compound	space group	case	theory	remark	result
CaH<sub>2</sub>PbO<sub>2</sub>Br<sub>2</sub>	Cm	-	r2SCAN	-	minimum interatomic distance 0.966 Å
PdCuSn<sub>4</sub>	Fmmm	neutral Cu<sub>Sn</sub> defect, 24-atom supercell, referenced to the pure elements	HSE06	doubtful: it includes the strain energy of another functional's geometry	defect formation energy 0.09 eV
β-HCoO<sub>2</sub> (10-10) surface	-	4.9 Å slab	r2SCAN	-	extent of the slab's atomic coordinates along the surface normal 5.498 Å; minimum interatomic distance 0.977 Å
LaVO<sub>4</sub> (100) surface	P4/nbm	11.5 Å slab	HSE06	-	calculated minimum direct energy gap 4.475 eV
Pt<sub>4</sub>CuGa (100) surface	C2/m	5.5 Å slab	HSE06	doubtful: it includes the strain energy of another functional's geometry	γ<sub>surf</sub> 1.75 J/m²
ordered CdS<sub>0.5</sub>Te<sub>0.5</sub> (11-20) surface	R3m	4.4 Å slab	HSE06	-	calculated band gap 2.93 eV
Zr<sub>2</sub>NiS<sub>4</sub> (010) surface	Cm	9.1 Å slab	HSE06	-	valence band maximum below the vacuum level 5.25 eV
Rb2PdP2	Cmcm	-	vdW-DF-C09	-	calculated minimum direct energy gap 1.243 eV
Ta<sub>2</sub>WB<sub>2</sub>	P4/mbm	-	PBEsol	-	volume per atom 12.0 Å^3/atom
BaAuZn<sub>2</sub>Si	I4mm	-	r2SCAN	-	a 4.421 Å; c 10.95 Å
RhPtPd6	P4/mmm	Ni substituting for Pd (next to 8 Pd, 2 Pt and 2 Rh), 1 in 24	PBEsol	-	electronic density of states near the Fermi level (within about 0.4 eV) 1.631 states/eV per atom; near-E<sub>F</sub> spin polarization -6.17 %; max. atomic spin moment m<sub>s</sub> 0.859 Bohr magnetons
Cd2HgSeTe2	P3m1	Cl substituting for Se (site 1 of 2), 1 in 6	r2SCAN+D3(BJ)	-	substitution energy 0.33 eV